DFT results

rev-vdW-DF2 run on F adatom layer on NiSi(111) terminated by both Ni and Si atoms, A = 1.16 nm² (remark: the surface itself rearranges; at best metastable in rev-vdW-DF2; lies above a mixture of thinner and denser layers in rev-vdW-DF2; may be far too high, as forms that rebuild the surface were set aside) finished: WF at 13.0 per nm² = 6.96 eV, mean Bader charge per adsorbate at 13.0 per nm² = -0.83 e
rev-vdW-DF2 run on an adlayer of atomic I on Si-terminated HfSi(210) (axes b < c < a), 1.07 nm² cell finished: WF at 6.5 per nm² = 5.07 eV, mean Bader charge per adsorbate at 6.5 per nm² = -0.43 e, WF at 7.5 per nm² = 5.19 eV, mean Bader charge per adsorbate at 7.5 per nm² = -0.40 e
rev-vdW-DF2 run on Al-terminated Al3Ta(110) with an adlayer of NH, A = 1.4 nm² (remark: the surface itself rearranges; lies above a mixture of thinner and denser layers in rev-vdW-DF2) finished: WF at 8.6 per nm² = 3.28 eV
rev-vdW-DF2 run on atomic Ni overlayer on the Al-Ni co-terminated (110) face of NiAl, A = 0.94 nm² (remark: lies above a mixture of thinner and denser layers in rev-vdW-DF2) finished: WF at 4.3 per nm² = 4.71 eV, mean Bader charge per adsorbate at 4.3 per nm² = -0.60 e, WF at 8.5 per nm² = 4.86 eV, mean Bader charge per adsorbate at 8.5 per nm² = -0.43 e, WF at 12.8 per nm² = 4.93 eV, mean Bader charge per adsorbate at 12.8 per nm² = -0.39 e
RPBE on rescaled r2SCAN geometries run on ruthenium in P63/mmc, #194, freestanding [0001]-oriented nanowire, 0.8 nm in diameter,, 16 atoms in one repeat length (remark: this method missed its lab check on elements' work functions) finished: workfunction ϕ = 4.29 eV
rev-vdW-DF2 run on surface-bound HCOO on the (321) facet of molybdenum, A = 1.11 nm² (remark: a forced packing, past saturation) finished: WF at 12.6 per nm² = 5.58 eV, mean Bader charge per adsorbate at 12.6 per nm² = -0.77 e
rev-vdW-DF2//r2SCAN+rVV10 run on rearranged form of bare C54-TiSi2(001), after adsorbing 15.3 Cl per nm², cell area 1.57 nm² (remark: a rebuilt layer, which a real surface needn't reach) finished: electronic work function = 5.72 eV, Φ(modified) − Φ(unmodified) = 1.13 eV
RPBE on rescaled r2SCAN geometries run on iridium in Fm-3m, #225, freestanding 1.16 nm thick membrane with (100) surface orientation, made, thickness: 6 atomic layers, adsorbate: O (ordered, top side only), coverage: 6.7 atoms/nm² (remark: this method missed its lab check on elements' work functions) finished: average work function of the top and bottom surfaces = 5.73 eV
r²SCAN run on titanium aluminide in P4/mmm, #123, freestanding 0.46 nm thick membrane with (111) surface orientation, made, 2-atomic-layer film, indexed in the four-atom cell setting (remark: this method missed its lab check on elements' work functions; magnetic here, unlike the bulk, perhaps spuriously) finished: workfunction ϕ = 4.22 eV
rev-vdW-DF2//r2SCAN+rVV10 run on F/TiN(100) with 1.4 F atoms nm⁻² adsorbed on the originally clean surface, cell area 0.71 nm² finished: electronic work function = 4.00 eV, Φ(modified) − Φ(unmodified) = 0.81 eV
r²SCAN run on AlCu3 in Pmmn, #59, freestanding 0.21 nm thick membrane with (100) surface orientation, made, thickness of 1 atomic layer, axes chosen so that b is longer than a (remark: this method missed its lab check on elements' work functions; may not be converged in k-points) finished: workfunction ϕ = 4.39 eV
PBEsol on rescaled r2SCAN geometries run on niobium arsenide in I41md, #109, freestanding 0.59 nm thick membrane with (001) surface orientation, made, 4 atomic planes, top and bottom surfaces differ, upper one terminated by Nb (remark: this method missed its lab check on elements' work functions) finished: average work function of the top and bottom surfaces = 4.48 eV
RPBE on rescaled r2SCAN geometries run on CoSi2 in Fm-3m, free-standing 0.61 nm thick (111) film, 6 atomic layers, both faces Si-terminated and cut 0.77 Å above the next Co layer, with 8.2 Cl atoms/nm² adsorbed in an ordered layer on the top face (remark: this method missed its lab check on elements' work functions) finished: average work function of the top and bottom surfaces = 4.83 eV
r2SCAN+rVV10 run on pseudomorphic Fe film on V(110), 3 ML thick (remark: the program warned about an electronic state; the slab's magnetism may be an artefact) finished: electronic work function (EWF) = 4.68 eV, shortest adlayer–V(substrate) interatomic distance, first adlayer = 2.49 Å, first-layer Bader charge per atom = -0.28 e, magnitude of the Hirshfeld spin population N↑ − N↓ per atom in the top layer = 2.98 μB, surface d-band center vs. E_F, top layer = -1.07 eV
r2SCAN+rVV10 run on coherent epitaxial Ru layer on an fcc Co(111) substrate, 3 ML thick finished: electronic work function (EWF) = 5.37 eV, nearest-neighbour distance between first-layer atoms and substrate Co atoms = 2.60 Å, first-layer Bader charge per atom = -0.07 e, magnitude of the Hirshfeld spin population N↑ − N↓ per atom in the top layer = 0.06 μB, surface d-band center vs. E_F, top layer = -1.91 eV
rev-vdW-DF2 run on adsorbed layer of bromine atoms on ScSi(010) (Sc/Si-terminated, unit cell with c < a < b), A = 1.16 nm² (remark: the program warned about an electronic state) finished: WF at 5.2 per nm² = 5.28 eV, mean Bader charge per adsorbate at 5.2 per nm² = -0.65 e, WF at 6.0 per nm² = 5.49 eV, mean Bader charge per adsorbate at 6.0 per nm² = -0.63 e, WF at 6.9 per nm² = 5.64 eV, mean Bader charge per adsorbate at 6.9 per nm² = -0.62 e
r2SCAN+rVV10 run on O adsorbed on clean Cu(100), coverage 11.8 nm⁻², cell area 1.01 nm² (remark: a rebuilt layer, which a real surface needn't reach; this method missed its lab check on level shifts) finished: electronic work function = 5.10 eV, Φ(modified) − Φ(unmodified) = 0.50 eV
r2SCAN+rVV10 run on pseudomorphic Fe film on Mo(100), film thickness 1 ML (remark: the slab's magnetism may be an artefact) finished: electronic work function (EWF) = 4.01 eV, nearest-neighbour distance between first-layer atoms and substrate Mo atoms = 2.61 Å, first-layer Bader charge per atom = 0.00 e, magnitude of the Hirshfeld spin population N↑ − N↓ per atom in the top layer = 3.38 μB, surface d-band center vs. E_F, top layer = -1.59 eV
rev-vdW-DF2 run on Si-terminated Mo3Si(110) with an adlayer of SiH, A = 1.35 nm² finished: WF at 8.9 per nm² = 4.38 eV, mean Bader charge per adsorbate at 8.9 per nm² = -0.04 e, WF at 11.8 per nm² = 4.62 eV, mean Bader charge per adsorbate at 11.8 per nm² = -0.03 e, WF at 13.3 per nm² = 4.59 eV, mean Bader charge per adsorbate at 13.3 per nm² = -0.03 e
r2SCAN+rVV10 run on pseudomorphic Re film on Ta(110), film thickness 1 ML finished: electronic work function (EWF) = 4.62 eV, nearest-neighbour distance between first-layer atoms and substrate Ta atoms = 2.59 Å, first-layer Bader charge per atom = -0.53 e, magnitude of the Hirshfeld spin population N↑ − N↓ per atom in the top layer = 0.00 μB, surface d-band center vs. E_F, top layer = -0.51 eV
rev-vdW-DF2 run on C adatoms on the mixed Ru–Si-terminated (110) surface of CsCl-type RuSi, A = 0.97 nm² (remark: the surface itself rearranges) finished: WF at 5.1 per nm² = 4.93 eV, mean Bader charge per adsorbate at 5.1 per nm² = -1.78 e, WF at 13.4 per nm² = 4.94 eV, mean Bader charge per adsorbate at 13.4 per nm² = -1.67 e
r2SCAN+rVV10 run on pseudomorphic Ir on V(100), 2 monolayers (remark: the slab's magnetism may be an artefact) finished: electronic work function (EWF) = 5.37 eV, shortest adlayer–V(substrate) interatomic distance, first adlayer = 2.56 Å, first-layer Bader charge per atom = -0.71 e, magnitude of the Hirshfeld spin population N↑ − N↓ per atom in the top layer = 1.08 μB, surface d-band center vs. E_F, top layer = -1.81 eV
RPBE on rescaled r2SCAN geometries run on ruthenium aluminide in Pm-3m, #221, freestanding 1.04 nm thick membrane with (100) surface orientation, made, 7-atomic-layer slab, Al termination on both surfaces, ordered N overlayer adsorbed on the upper one at a coverage of 5.6 atoms/nm² (remark: this method missed its lab check on elements' work functions) finished: average work function of the top and bottom surfaces = 3.48 eV
PBEsol on rescaled r2SCAN geometries run on AlIr in Pm-3m, #221, freestanding 0.64 nm thick membrane with (110) surface orientation, made, thickness: 3 atomic layers, adsorbate: N (ordered, top side only), coverage: 7.9 atoms/nm² (remark: this method missed its lab check on elements' work functions) finished: average work function of the top and bottom surfaces = 5.52 eV